Computed values

| formula | system | theory | remark | tungsten-183 principal hyperfine parameter of least magnitude [MHz] | intermediate-magnitude principal value of A(¹⁸³W) [MHz] | ¹⁸³W principal hyperfine coupling constant of largest magnitude [MHz] |
|---|---|---|---|---|---|---|
| 4H-SiC | W$_\text{i}$ defect, 4H polytype, charge +1, spin 1/2, about C3v symmetry, nucleus: W with 6 C at 2.19 to 2.31 Å and 6 Si at 2.21 to 2.55 Å, part of the defect and with the most spin | HSE06 | transition-metal guests' couplings missed their lab check; much of the isotropic part may be the PAW potential's error; the PAW potential made test molecules' isotropic parts too large; the orbital term is left out, and may be large; the isotropic part lacks core polarization; in a test radical the isotropic part was over 25% off the all-electron value | -57.9 | -111 | -111 |